DFT results

Re2N (P6_3/mmc) was studied in PBEsol, where its average volume per atom equals 11.3 Å^3/atom.